DFT results

Mo₅WCo₂ (space group No. 115)
functional: GGA-PBEsol
formation energy: 0.06 eV/atom

HfPtS₂Se₂ (space group No. 12)
functional: optB88-vdW
formation energy: -1.01 eV/atom

Ba₆MgZnO₈ (space group No. 155)
functional: LDA
formation energy: -2.64 eV/atom

MgY₂Cu (space group No. 99)
functional: r²SCAN
formation energy: -0.03 eV/atom

CaClI (space group No. 12)
functional: r2SCAN+D3(BJ)
formation energy: -2.44 eV/atom

Na2YInO4 (space group P2/m)
functional: optB86b-vdW
formation energy: -2.41 eV/atom

Ti₃Os (space group No. 71)
functional: PET-OMat-S (machine-learned potential)
formation energy: -0.42 eV/atom

Ga₇NP₆ (space group No. 119)
functional: r2SCAN+rVV10
formation energy: -0.44 eV/atom

Hf3ZrCN3 (space group I4mm)
functional: HSE06
remark: doubtful: it includes the strain energy of another functional's geometry
formation energy: -1.66 eV/atom

VMnAs (space group No. 129)
functional: r²SCAN
formation energy: -0.50 eV/atom

HfRu2P2 (space group I4/mmm)
functional: HSE06
formation energy: -1.00 eV/atom

ZnAl₂GeN₄ (space group No. 6)
functional: r²SCAN
formation energy: -0.93 eV/atom

TaNbCN (space group P63mc)
functional: MS1
formation energy: -0.76 eV/atom

eta-AuSn₄ (space group No. 68)
functional: r²SCAN
formation energy: 0.03 eV/atom
expt.: AuSn4 (η, Aea2): formation enthalpy = -38.7 kJ/mol (273 K)

CdHgS₂ (space group No. 26)
functional: SCAN+rVV10
formation energy: -0.49 eV/atom

CGe7 (space group Pmm2)
functional: PET-OMat-S (machine-learned potential)
formation energy: 0.26 eV/atom

InGa₂Al₃N₆ (space group No. 156)
functional: vdW-DF3-opt2
formation energy: -0.94 eV/atom

BaSr₃Zn₄In₄ (space group No. 6)
functional: PET-OMat-S (machine-learned potential)
formation energy: -0.36 eV/atom

MgCd₂Zn₂Te₅ (space group No. 119)
functional: GGA-PBEsol
formation energy: -0.46 eV/atom

SrMg₂Au (space group No. 63)
functional: vdW-DF-C09
formation energy: -0.48 eV/atom

PbAgBi (space group P63mc)
functional: PET-OMAD-S (machine-learned potential)
formation energy: 0.06 eV/atom

gamma-potassium nitrate
functional: r²SCAN
formation energy: -1.07 eV/atom
expt.: KNO3 (Pnma): formation enthalpy = -492.5 kJ/mol (298 K)

NaAgF₂ (space group No. 194)
functional: RPA@r2SCAN
formation energy: -2.00 eV/atom

KRb₂YI₆ (space group No. 148)
functional: GGA-PBEsol
formation energy: -1.64 eV/atom

NbRuSi (space group No. 129)
functional: HSE06
formation energy: -0.67 eV/atom

YAsO₃ (space group No. 160)
functional: SCAN+rVV10
formation energy: -2.69 eV/atom

Ag₂SnPbBr₆ (space group No. 8)
functional: LDA
remark: doubtful: it includes the strain energy of another functional's geometry
formation energy: -0.79 eV/atom

Sc₆CuAuIn₄ (space group No. 139)
functional: HSE06
formation energy: -0.54 eV/atom

CaMgSi₃ (space group No. 31)
functional: r²SCAN
formation energy: -0.11 eV/atom

Mo₂GeSi₃ (space group No. 99)
functional: r2SCAN+SOC
formation energy: -0.36 eV/atom

FePbF₆ (space group No. 225)
functional: GGA-PBEsol
formation energy: -2.11 eV/atom

Cd₄SbAsI₂ (space group No. 82)
functional: PET-OMat-S (machine-learned potential)
formation energy: -0.32 eV/atom